DFT results

[r2SCAN+rVV10] Sb(0001) [R-3m]/Ta₃AlC₂(0001) [P6₃/mmc] junction: work per unit area to separate the interface into two free surfaces = 2.14 J m⁻², shortest nearest-neighbor distance across the interface = 2.71 Å, contact potential Vc = -1.04 eV
[r2SCAN+rVV10] LaPd₃(111) [Pm-3m]/BaTe(100) [Fm-3m] junction (remark: this method failed a lab check: work of separation): work per unit area to separate the interface into two free surfaces = 1.01 J m⁻²